| formula | system | theory | remark | migration barrier of the pair of substitutional Ta and a vacancy on Mo sites (along [010]) [eV] | migration barrier of the pair of substitutional Ta and a vacancy on Mo sites (along [-100]) [eV] |
|---|---|---|---|---|---|
| Ta diffusion along the coincidence interface of Mo(001) with TiN(001) | matched at 8:9 surface cells, rotated by 45°, TiN strained by -0.7% and -0.7% | r2SCAN meta-GGA | this method missed its lab check; an idealized interface | 1.95 | 1.95 |